Computed values

## Er6YS8 [Fm-3m]
phonons alone in r²SCAN, at 300 K results
electronic mean free path ℓ at T = 300 K calculated with r²SCAN: 6.5 nm

## MgHf4N5 [I4/m]
phonons alone in r²SCAN, at 300 K results
electronic mean free path ℓ at T = 300 K calculated with r²SCAN: 7.6 nm

## NdTh2As3 [Immm]
phonons alone in r²SCAN, at 300 K results
electronic mean free path ℓ at T = 300 K calculated with r²SCAN: 9.4 nm

## Ir2ZrSi [Cmcm]
phonons alone in r²SCAN, at 300 K results
electronic mean free path ℓ at T = 300 K calculated with r²SCAN: 3.7 nm

## Tb3ReB7 [Cmcm]
phonons alone in r²SCAN, at 300 K results
electronic mean free path ℓ at T = 300 K calculated with r²SCAN: 3.8 nm

## Er4GeTe3 [Cmmm]
phonons alone in r²SCAN, at 300 K results
electronic mean free path ℓ at T = 300 K calculated with r²SCAN: 7.7 nm

## Y2Ni3Sn5 [Cmc21]
phonons alone in r²SCAN, at 300 K results
electronic mean free path ℓ at T = 300 K calculated with r²SCAN: 6.3 nm

## Ho2Ir2Si [C2/c]
phonons alone in r²SCAN, at 300 K results
electronic mean free path ℓ at T = 300 K calculated with r²SCAN: 2.2 nm

## La3Pd5 [Cmcm]
phonons alone in r²SCAN, at 300 K results
electronic mean free path ℓ at T = 300 K calculated with r²SCAN: 4.3 nm

## Cu2Te3 [Pmma]
phonons alone in r²SCAN, at 300 K results
electronic mean free path ℓ at T = 300 K calculated with r²SCAN: 3.2 nm

## Ta2Mo2C3 [C2/m]
phonons alone in r²SCAN, at 300 K results
electronic mean free path ℓ at T = 300 K calculated with r²SCAN: 3.3 nm

## BaPd5Sn3 [Cmcm]
phonons alone in r²SCAN, at 300 K results
electronic mean free path ℓ at T = 300 K calculated with r²SCAN: 5.5 nm